## MoTa$_{2}$Nb$_{4}$ intermetallic [C2/m, #12]
PET-OMat-S (machine-learned potential) results
atomic volume: 18 Å3/atom

## ordered Si$_{0.5}$Ge$_{0.25}$Sn$_{0.25}$ [P2/m, #10], +0.5% biaxial strain in the (010) plane
GFN1-xTB (tight binding) results
atomic volume: 25 Å3/atom

## SrBiSbB2O7 [R3]
MACE-MPA-0 (machine-learned potential) results
atomic volume: 14 Å3/atom

## calcium lead bromide CaPb$_{2}$Br$_{6}$ [R-3m, #166]
r²SCAN+rVV10 results
atomic volume: 34 Å3/atom